Computed values

Crystal  System  Method  Remark  Log10 of the uptake rate on W(110) over that on fluorinated Si3N4 (150 °C)
bare W(110) versus amorphous Si3N4 with 4.3 F and 4.3 NH per nm²  initial uptake of tetrakis(dimethylamido)hafnium after the inhibitor aniline (100 Pa; a full layer wherever it stays), precursor partial pressure 10 Pa  transition-state theory on optB88-vdW//r2SCAN+rVV10 (no better than guessing on published processes)  r2SCAN+rVV10 missed its lab check on sticking probabilities; first steps on ideal surfaces, not a film's selectivity; one patch of a glass that a learned potential made; the slab has a lower form; this approach missed its lab check on selectivity; uptake on W(110) is rough  -3.8